DFT results

AlN(10-10), with one NH2 on each top Al and one H on each top N, band of the rock of NH2 bonded to Al (mixed with the rock of CH3 bonded to Si; one mode per cell) at the reacting site after the step N-H* + SiMe3(NMe2) → N-SiMe3* + HNMe2, 0.9 nm² cell | r2SCAN+rVV10 (remark: the product may have lower forms) | harmonic wavenumber 760 cm-1
4H-silicon carbide (space group P6₃mc), complex of a C antisite on the Si site and Al incorporated on the Si sublattice, 4H polytype, charge -1, C1 symmetry, local vibrational mode: the highest of 3, mostly of atoms other than the defect's C, in a phonon gap | RPBE at r2SCAN's lattice (remark: its lab check passed, but had no case like this) | harmonic wavenumber 711 cm-1
Si(001)(2×1)-H, band of the bend of H bonded to Ge and Si (the higher in wavenumber of 2 such; one mode per cell) at the reacting site after the step H* + H* → H2(g) (with both atoms from the first of two neighbouring top atoms that aren't dimerised (SiH-H and GeH-H); each site atom also has an outer H), lateral cell size 2.4 nm² | rev-vdW-DF2 (remark: the product may have lower forms) | harmonic wavenumber 695 cm-1
hydroxylated m-HfO₂(1̄11) surface (OH coverage: 2.3 nm⁻² terminal, 2.3 nm⁻² bridging), band of the Hf-O stretch of OH bonded to Hf (one mode per cell) at the reacting site before the step (O)2HfCl2* + H2O → (O)2HfCl(OH)* + HCl (earlier: HfCl4 binds at O-H and loses Cl as HCl, then the grafted group loses Cl as HCl to another O-H), lateral cell size 1.3 nm² | r2SCAN+rVV10 (remark: such values missed their lab check in r2SCAN+rVV10) | harmonic wavenumber 583 cm-1 | harmonic wavenumber with D in place of H 578 cm-1
hydroxylated α-Al₂O₃(0001) (15.3 bridging OH/nm²), band of the bend of OH bonded to two Al and Hf (mixed with the symmetric Hf-O stretch of O bonded to two Al and Hf; the 2nd highest in wavenumber of 3 such; 2 modes per cell) at the reacting site after the step O-H* + O-HfCl3* → (O)2HfCl2* + HCl (earlier: HfCl4 binds at O-H and loses Cl as HCl), lateral cell size 1.4 nm² | rev-vdW-DF2 (remark: such values missed their lab check in r2SCAN+rVV10; the product may have lower forms) | harmonic wavenumber (intensity-weighted mean) 858 cm-1
alpha-cristobalite SiO₂ (101) surface carrying 4.9 × 10¹⁴ single silanols/cm², gain peak (mostly the O-H stretch of OH bonded to Si) in the infrared difference spectrum (after less before, reacting groups only, field normal to the surface, 20 cm-1 line width) of the step O-H* + Hf(OMe)4 → O-Hf(OMe)3* + MeOH, lateral cell size 1.6 nm² | r2SCAN+rVV10 (remark: such values missed their lab check in r2SCAN+rVV10; the product may have lower forms) | harmonic wavenumber 3807 cm-1
gaseous NbOBr⁺, doublet, cation of: bromooxoniobium | ωB97X-D3(BJ) | harmonic wavenumber (mode 1 of 3 in ascending order) 177 cm-1 | harmonic wavenumber (mode 2 of 3 in ascending order) 359 cm-1 | harmonic wavenumber (mode 3 of 3 in ascending order) 1133 cm-1
InGaZnO4 (space group P2/m), Si on Ga's site next to interstitial O, Ga and Zn ordered in rows, charge +1, C1 but nearly Cs symmetry, local vibrational mode: the 2nd highest of 4, mainly a stretch of O-Si | RPBE at r2SCAN's lattice (remark: its lab check passed, but had no case like this) | harmonic wavenumber 793 cm-1
gaseous WSCl, name: chlorosulfidotungsten | ωB97X-D3(BJ) | harmonic wavenumber (mode 1 of 3 in ascending order) 72 cm-1 | harmonic wavenumber (mode 2 of 3 in ascending order) 390 cm-1 | harmonic wavenumber (mode 3 of 3 in ascending order) 578 cm-1
zinc-blende SiGe (space group F-43m), interstitial H next to interstitial O, an ordered alloy, charge +1, C1 symmetry, local vibrational mode: the 4th highest of 5 found about its light atoms | DFT-r2SCAN (remark: further local modes may be missing) | harmonic wavenumber 472 cm-1 | harmonic wavenumber (D in place of the defect's H) 463 cm-1 | harmonic wavenumber (¹⁸O in place of ¹⁶O at the defect's O) 462 cm-1 | harmonic wavenumber (³⁰Si in place of ²⁸Si at a Si 1.72 Å from the defect's O) 466 cm-1
pristine Ru(0001) slab, band of the symmetric N-H stretch of NH2 bonded to N and Ru (one mode per cell) at the reacting site after the step N2H4 → NHNH2* + H* (N2H4 dissociates at a bond to H), lateral cell size 1.0 nm² | r2SCAN+rVV10 (remark: such values missed their lab check in r2SCAN+rVV10; the product may have lower forms) | harmonic wavenumber 3345 cm-1 | anharmonic wavenumber (Morse estimate) 3173 cm-1 | harmonic wavenumber with D in place of H 2413 cm-1
beta-Si3N4 (space group P63/m), C on N's site next to C on Si's site, charge 0, Cs symmetry, local vibrational mode: the 2nd highest of 3, mainly a stretch of N-C, in a phonon gap | HSE06 at r2SCAN's lattice (remark: its lab check passed, but had no case like this; may lie within the host's longitudinal optical band) | harmonic wavenumber 798 cm-1
gaseous PtO(OH)⁻, triplet, anion of: hydroxooxoplatinum | ωB97X-D3(BJ) | harmonic wavenumber (mode 1 of 6 in ascending order) 183 cm-1 | harmonic wavenumber (mode 2 of 6 in ascending order) 184 cm-1 | harmonic wavenumber (mode 3 of 6 in ascending order) 571 cm-1 | harmonic wavenumber (mode 4 of 6 in ascending order) 709 cm-1 | harmonic wavenumber (mode 5 of 6 in ascending order) 866 cm-1 | harmonic wavenumber (mode 6 of 6 in ascending order) 3868 cm-1
ordered Hf₀.₅Zr₀.₅O₂ (space group Pc), C incorporated on the O sublattice, polar orthorhombic phase, Hf and Zr in alternate (001) planes, charge -2, at a 4-fold site of O, C1 symmetry, local vibrational mode: the only one | RPBE at r2SCAN's lattice (remark: its lab check passed, but had no case like this) | harmonic wavenumber 842 cm-1
gaseous WO(OH), name: hydroxooxotungsten | ωB97X-D3(BJ) | harmonic wavenumber (mode 1 of 6 in ascending order) 154 cm-1 | harmonic wavenumber (mode 2 of 6 in ascending order) 442 cm-1 | harmonic wavenumber (mode 3 of 6 in ascending order) 516 cm-1 | harmonic wavenumber (mode 4 of 6 in ascending order) 706 cm-1 | harmonic wavenumber (mode 5 of 6 in ascending order) 1040 cm-1 | harmonic wavenumber (mode 6 of 6 in ascending order) 3966 cm-1
gaseous OsO2Cl⁻, singlet, anion of: chlorodioxoosmium | ωB97X-D3(BJ) | harmonic wavenumber (mode 1 of 6 in ascending order) 159 cm-1 | harmonic wavenumber (mode 2 of 6 in ascending order) 217 cm-1 | harmonic wavenumber (mode 3 of 6 in ascending order) 269 cm-1 | harmonic wavenumber (mode 4 of 6 in ascending order) 376 cm-1 | harmonic wavenumber (mode 5 of 6 in ascending order) 945 cm-1 | harmonic wavenumber (mode 6 of 6 in ascending order) 1045 cm-1